| Compound | Space group | System | Functional | Remark | Result |
|---|---|---|---|---|---|
| aqueous cleavage of the Si-O bond of Si(OH)3-OB(OH)3⁻ (a cluster model of borosilicate glass) by H3PO4 with H3O⁺ | - | 3 further explicit waters, etchant at 1 mol/L, its parts already together, associative path | PBE0-D3(BJ)/SMD//B3LYP-D4 | this method missed its lab check | relative free energy of the product complex (PC) at 25 °C, with the sum of the isolated reactants set to zero -34.9 kJ/mol |
| InGaZnO₄ with an amorphous structure | - | reaction Ga-O + NH3 → Ga-NH2 + H-O of one molecule with one Ga-O bond, at one 1.84 Å bond picked as typical, with the attacked Ga bonded to 4 O, and the leaving O to 2 Ga and 1 Zn at angles of 118° and 122° to the bond, with the molecule beside it, before it reacts | r2SCAN+rVV10 | a learned potential made the glass; other bonds change too | QTAIM charge of the attacked Ga center 1.86 e; Bader charge on the leaving O atom -1.28 e; atoms-in-molecules (AIM) net charge of the molecule's nitrogen -1.31 e; AIM charge on the hydrogen atom being transferred 0.44 e |
| V_O–H complex near the a-HfO₂/a-SiO₂ interface | - | 5.5 Å into the amorphous SiO2 from interface 1 | HSE06 | one site in one model; a metastable level; the passivant doesn't stay bonded at the defect; its depth differs with its charge; this method missed its lab check | Fermi level above the amorphous HfO₂ VBM at which charge states 0 and -1 have equal formation energy 2.93 eV |
| amorphous phase of In-Ga-Zn-O with 3:1:1 cation stoichiometry | - | O atom (bonded to 2 In and 1 Ga; 3.92 Å from the defect) at interstitial H (charge -1; as a hydroxyl; nearest metals Zn at 2.3 Å, In at 2.4 Å, In at 2.5 Å, In at 3.0 Å and In at 3.2 Å) | r2SCAN | such values missed their lab check; a learned potential made the glass; it may ionize in a larger cell; metals trap two of the electrons, and in HSE06 such forms are almost never as stable as charge +1 | NQCC C_Q for ¹⁷O 4.94 MHz; electric field gradient asymmetry parameter 0.34 |
| unsupported (101) nanosheet comprising 6 cationic layers of t-ZrO₂ (P42/nmc) | - | indexed on a 3.6 × 3.6 × 5.2 Å cell, bare, doped with 1 Nb for Zr and 1 N for O per 45 Å² cell, dopants in the outermost cation layer | r2SCAN+rVV10 | not checked against measurements | mean doping-induced bond-vector change in cation layer 1 from the dopant-side face 0.22 Å; mean doping-induced bond-vector change in cation layer 2 from the dopant-side face 0.13 Å; mean doping-induced bond-vector change in cation layer 3 from the dopant-side face 0.03 Å; mean doping-induced bond-vector change in cation layer 4 from the dopant-side face 0.01 Å; mean doping-induced bond-vector change in cation layer 5 from the dopant-side face 0.01 Å; mean doping-induced bond-vector change in cation layer 6 from the dopant-side face 0.02 Å |
| Al₂Au | Fm3̄m | vacancy-assisted Be migration, on Al's site, paired with a vacancy of Al | r2SCAN | this method missed its lab check | activation energy of diffusion at a fixed vacancy concentration 1.11 eV |
| Ge(OH)F₂–OSiH₃ molecule in water | - | before any attack on the bond shown by the dash | B3LYP-D4/C-PCM | - | length of the Ge–O bond to the leaving group 1.727 Å |
| C substituting for one Ti atom in the first layer of the Ti(0001) surface | - | C relaxes off the site | r2SCAN+rVV10 on rescaled rev-vdW-DF2 geometries | the same calculation in rev-vdW-DF2 missed its lab check on pure metals; magnetic, but relaxed without spin; reference state: metastable, as a structure with a displaced host atom lies over 1 eV lower | segregation energy relative to the equivalent site 4.5 Å below the surface (negative if this site is favored) -1.76 eV |
| BN | F4̄3m | S_N-V_B complex, charge -1, spin 1/2, about C3v symmetry, nucleus: N with 3 B at 1.49 to 1.51 Å, 2.35 Å from the atom with the most spin, mean of 3 alike | HSE06 | - | ¹⁴N A-tensor eigenvalue of smallest magnitude 16.2 MHz; nitrogen-14 hyperfine interaction tensor eigenvalue with the middle absolute value 16.3 MHz; ¹⁴N HFC tensor principal value of greatest magnitude 42.5 MHz; core-polarization correction to the ¹⁴N Fermi-contact hyperfine coupling -8.34 MHz |
| Cl-modified α-Al₂O₃(0001) (O → 2 Cl, 2.9 nm⁻², from the bare surface) | - | recoil ejection of AlCl from the surface, kick along the outward normal to the group fragment of 1 Al and 1 Cl as a whole with ligands that it shared with its neighbours, which has 3 Al-O and 1 Cl-Al bonds to the surface and whose Al lies 2.31 Å below the highest atom, 1.37 nm² cell at 0 K | HSE06 on r2SCAN geometries | not checked against measurements | frozen-atom removal energy (to take neutral fragment of 1 Al and 1 Cl far away with every atom frozen) 11.64 eV |
| reaction Ru(C6H6)(tmm)* → Ru(cyclo[CCHCHCHCHCH])(tmm)* + H* on Ru(0001) precovered with 7.5 CO per nm² | - | 1.59 nm² cell, tmm: trimethylenemethane | RPBE//rev-vdW-DF2 | any barrier to entering the layer is left out | saddle-point energy with respect to the gaseous reactant 1.95 eV |
| lithium interstitial in amorphous HfSiO₄ | - | charge +1, Fermi level at mid-gap, mean over cells' lowest sites | DD-PBE0 on r2SCAN geometries | not checked against measurements; a learned potential made the glass; the glass settled further in some cells | solution energy relative to a free lithium atom -4.58 eV |
| hydroxylated monoclinic ZrO₂(001) surface (7.5 bridging OH/nm²) | - | Si atom (in C3H9Si; bonded to 3 C, and to O of the surface) of the adsorbed product of the step O-H* + SiMe3(NMe2) → O-SiMe3* + HNMe2, coverage 0.93 per nm² | r2SCAN ΔSCF on r2SCAN+rVV10 geometries | not checked against measurements; the product may have lower forms | chemical shift of the silicon 2p3/2 binding energy relative to Si with one N and 3 C neighbours in N,N-dimethyltrimethylsilylamine vapour -0.36 eV; Si 2p3/2 CLS, initial-state component, relative to Si bonded to N and 3 C in Me3SiNMe2(g) 0.61 eV; CLS_FS of Si 2p3/2 with respect to Si bonded to N and 3 C in gaseous SiMe3(NMe2) -0.97 eV |
| Al₃Os₂ | I4/mmm | free-standing 2.12 nm thick (001) film, 15 atomic layers, both faces Al-terminated and cut 1.26 Å above the next Os layer | PBEsol on rescaled r2SCAN geometries | this method missed its lab check on elements' work functions | work function Φ 3.29 eV |
| wurtzite AlN | P6₃mc | Ga_Al-Li_Al complex, charge -2, atom: Li with 4 N at 2.01 to 2.06 Å, part of the defect | r2SCAN ΔSCF | such values missed their lab check, which had only other elements | Li 1s XPS chemical shift vs. Li on the Al site (q = -2) -0.02 eV; Li 1s BE shift due to initial-state effects, relative to the Li-on-Al defect at q = -2 -0.01 eV; final-state contribution to the Li 1s core-level shift relative to Li on the Al site in charge state -2 -0.01 eV |
| an extra Cl atom in amorphous W2N | - | in one cell, at the highest saddle of the easiest endless path, with nearby atoms W 2.40, W 2.47, W 2.49, N 2.57, W 2.57, N 2.62, N 2.66, W 2.71, W 2.95 Å away, without zero-point energy | RPBE on rescaled r2SCAN geometries | not checked against measurements; the glass itself settled at a saddle, which makes this unsure; a most stable site has a host atom moved to another place, and a lower one may have been missed; for H in metallic glasses such barriers are mostly above the measured ones; a learned potential made the glass | activation energy for diffusion Qd 3.11 eV |
| pristine W(110) | - | C atom (bonded to H and 2 C, and to W of the surface; C-C 1.48 to 1.49 Å, C-surface W 2.22 Å) of intact adsorbed Mo(C6H6)2, coverage 0.88 per nm² | r2SCAN ΔSCF on r2SCAN+rVV10 geometries | its lab check passed, but had no case like this; partly dissociated, with a bond stretched by over 18% | C 1s binding energy (referenced to the Fermi level, calibrated to one measured line) 283.60 eV |
| RuSi | Pm3̄m | in shear on (110) along [1-10], other stresses relaxed | RPBE | the same calculation in r2SCAN missed its lab check; in r2SCAN an instability sets in before the peak | ideal shear strength τ_max (first peak of true stress vs. strain) 18.7 GPa |
| cubic GaAs | - | Ga_As-V_As complex, charge 0, spin 1/2, about C1 symmetry, nucleus: As with 4 Ga at 2.45 to 2.47 Å, 4.21 Å from the atom with the most spin | HSE06 | the isotropic part lacks core polarization; in a test radical the isotropic part was over 25% off the all-electron value | ⁷⁵As isotropic hyperfine coupling constant a_iso 26.5 MHz; ⁷⁵As dipolar hyperfine coupling A_dip (A∥ = A_iso + 2A_dip) 8.93 MHz |
| As2Se3 | C2/m | K on As's site, on the 4i site with 3 Se neighbours at a mean 2.47 Å, in the growth that favours it most, with chemical potentials relative to the elements of -2.6 eV for K and -0.31 eV for As | r2SCAN+rVV10 with HSE06 band edges | not checked against measurements | defect formation energy at the valence band maximum (q = 0) 1.19 eV; defect formation energy at the valence band maximum (q = -2) 1.68 eV; defect formation energy E^f for a mid-gap Fermi level 0.61 eV |
| Pt-for-Ru substitution in amorphous Ru₄₆W₂₈N₂₆ | - | mean over sites | r2SCAN | not checked against measurements; a learned potential made the glass; the glass settled further at some sites; only 2 sites gave a value | ΔE_sub, reference: bulk Pt, bulk Ru 0.08 eV |
| β-Si₃N₄(0001) slab with 6.0 NH₂ and 6.0 NH surface sites per nm² | - | reaction N-H* + N-Ta(NMe2)4* → (N)2Ta(NMe2)3* + HNMe2 (later ligand exchange; following N-H* + Ta(NMe2)5 → N-Ta(NMe2)4* + HNMe2; the grafted Ta is bonded to one NH of the surface), 1.50 nm² cell | r2SCAN+rVV10 | - | ZPE correction to Ea -0.11 eV |
| reaction HI* → H* + I* on Ni-terminated δ-Ni2Si(100) (axes b < a < c) precovered with 6.7 I per nm² | - | 1.05 nm² cell | RPBE//rev-vdW-DF2 | the barrier may be too high, as the path starts above the reactants' lowest state; the saddle is mainly another motion than the bond's breaking; the reactant is unbound in this method, so this means little | transition-state energy relative to the adsorbed reactant 0.29 eV |
| amorphous Ga2O3 | - | O atom (bonded to 3 Ga; 3.64 Å from the defect) (the higher in shift of 2 such) at an O vacancy holding two H (charge +2; as one H on metal and a hydroxyl; the missing O was bonded to 3 Ga; nearest metals Ga at 1.9 Å, Ga at 2.3 Å, Ga at 2.5 Å, Ga at 2.7 Å and Ga at 2.9 Å) | r2SCAN | not checked against measurements; a learned potential made the glass; without the cell's charged background, about 0.2 eV higher per unit of positive charge; with the core hole its sign may differ | initial-state O 1s core-level binding energy shift relative to the O average in the defect-free film 0.07 eV; O 1s binding energy shift without final-state effects, relative to the same atom in the absence of the defect 0.19 eV |
| oxygen interstitial near the heterointerface of an amorphous Al₂O₃ film on amorphous InGaZn₄O₇ | - | 6.7 Å into the amorphous InGaZn4O7 from interface 1, bonded to 2 O at charge +2, bonded to 1 Ga + 1 In + 2 Zn at charge -2 | HISS | one site in one model; a metastable level in HSE06; the same calculation in HSE06 missed its lab check | Fermi level above the amorphous InGaZn₄O₇ VBM at which charge states +2 and +1 have equal formation energy 1.30 eV; Fermi level above the amorphous InGaZn₄O₇ VBM at which charge states +1 and 0 have equal formation energy 1.19 eV; Fermi level above the amorphous InGaZn₄O₇ VBM at which charge states -1 and -2 have equal formation energy 1.54 eV |
| diamond cubic Si | Fd3̄m | Se_Si-Te_Si complex, charge 0, atom: Te with 3 Si at 2.57 Å and 1 Se at 3.26 Å, part of the defect | r2SCAN ΔSCF | such values missed their lab check, which had only other elements; one k-point can split like atoms by about 0.3 eV; less sure, as charge may have moved towards the hole | Te 3d XPS chemical shift vs. Te on the Si site (q = +2) -1.64 eV; final-state contribution to the Te 3d core-level shift relative to Te on the Si site in charge state +2 -0.03 eV |
| the reaction Cu(hfac)(cod)* → Cu(cyclo[CH2CH2CHCHCH2CHCHCH])(hfac)* + H* on Al-terminated θ-CuAl2(001) precovered with 13.7 H per nm² | - | 1.83 nm² cell, cod: 1,5-cyclooctadiene, hfac: hexafluoroacetylacetonate | harmonic transition-state theory on RPBE//rev-vdW-DF2 | the surface itself rearranges; the layer rearranges into a higher form than its reference, and a lower one may exist; an adsorbed state may be short-lived; it may split as it lands; may include a further rebuilding of the surface; may be too fast, as any rise to the separated fragments isn't counted | log10 k_fwd (s⁻¹) at 200 °C -6.8; log10 k_fwd (s⁻¹) at 300 °C -3.3; log10 k_fwd (s⁻¹) at 400 °C -0.8 |
| gas-phase abstraction SiH(N(CH3)2)3 + CH3 → Si(N(CH3)2)3 + CH4 | - | - | PW6B95-D3(BJ)//ωB97X-D3(BJ) | the same calculation in ωB97M-V missed its lab check on activation energies | enthalpy of the doublet transition state relative to the separated reactants at 298 K 23.8 kJ/mol |
| Hf(OH)₂Cl₂ + H₂O → Hf(OH)₃Cl + HCl (gas-phase protonolysis) | - | - | transition-state theory with Eckart tunneling on CCSD(T)//ωB97X-D3(BJ) | the same calculation in ωB97M-V missed its lab check on rates; its basis overbinds saddles with such heavy atoms, so the barrier is probably too low | log10 of the high-pressure-limit rate constant (cm³ molecule⁻¹ s⁻¹) at 100 °C -16.5; log10 of the high-pressure-limit rate constant (cm³ molecule⁻¹ s⁻¹) at 200 °C -15.8; log10 of the high-pressure-limit rate constant (cm³ molecule⁻¹ s⁻¹) at 300 °C -15.3; log10 of the high-pressure-limit rate constant (cm³ molecule⁻¹ s⁻¹) at 400 °C -14.9 |
| pristine Ag(111) | - | ordered monolayer of the phosphonic acid C12H24F3O3P (R-PO(OH)2 → RPO3H* + ½ H2, R = 12,12,12-trifluorododecyl), 3.97 molecules per nm², 2 per cell | optB88-vdW on rev-vdW-DF2 geometries | this kind of calculation missed its lab check; such changes were mostly too negative; noisy by about 0.05 eV | coating-induced work function change 0.66 eV |
| O diffusion along the coincident-site Ru(0001)/TiN(111) heterointerface (N-terminated TiN) | - | matched at 16:13 surface cells, rotated by 13.9°, TiN strained by 0.3% and 0.3% | r2SCAN | this method missed its lab check; an idealized interface; some host atoms leave their sites in the lowest form | E(O_i) − E(most stable O state there) 0.86 eV |
| (101̄0)-cut slab of B4 (wurtzite, P63mc) ZnO with 6 cationic layers and vacuum on both sides | - | 2×1 cell, bare, doped with 2 N for O and 1 O vacancy per 34 Å² cell, dopants in the outermost cation layer | one-shot HSE06 on r2SCAN+rVV10 orbitals and geometries | not checked against measurements; the k-mesh can miss a band edge | IP (surface near the dopants) 5.98 eV; far-side ionization potential (IP) 6.55 eV; EEA at the dopant-side face 4.05 eV; electron affinity χ on the far side of the film 4.62 eV; calculated band-gap energy (counting any surface states) 1.9 eV |